DFT results

Crystal & Symmetry & Case & Theory & Result \\
\hline
monoclinic hafnium oxide & P2$_{1}$/c & Ba$_{Hf}$–Sc$_{Hf}$ & hybrid DFT (HSE06) & metastable E(−2/−3) - E$_{VBM}$ 2.09 eV; metastable E$_{CBM}$ - E(−2/−3) 3.60 eV \\
baddeleyite (zirconia) & - & Cl$_{O}$ & PBE0 & metastable E(+2/+1) - E$_{VBM}$ 0.75 eV \\